Q: What does PBEsol ΔSCF on HSE06 geometries give for an O atom (bonded to 3 Al at 1.78 to 1.90 Å; 2.3 Å from the defect's centre; 3.3 Å into the amorphous Al2O3 from the interface at the N face (000-1) of Al0.25Ga0.75N) at an O vacancy (charge 0; 1.7 Å into the amorphous Al2O3 from the interface at the N face (000-1) of Al0.25Ga0.75N) in a stack of Al2O3/Al0.25Ga0.75N(0001) stack (remark: atoms' shifts narrowly missed their lab check; one small model of the interface; the glass has partly ordered; atoms move off their sites; a bond of the stack has broken)?
A: The change in the same atom's O 1s binding energy on introducing the defect is 0.50 eV, the O 1s core-level shift in the initial-state approximation, with respect to the same atom in the absence of the defect is 0.75 eV and the screening part of the defect-induced O 1s core-level shift (same atom, with vs. without the defect) is -0.25 eV.